DFT results

r2SCAN+rVV10 run on trigonal CdHgSSe (P3m1, No. 156), P on the S site (P_S) (next to 4 Cd), 1/9 substitution finished: calculated E_gap (HOMO-LUMO) = 0.000 eV
r2SCAN+rVV10 run on monoclinic As₅In₆Sb (C2, No. 5) finished: calculated E_gap (HOMO-LUMO) = 0.031 eV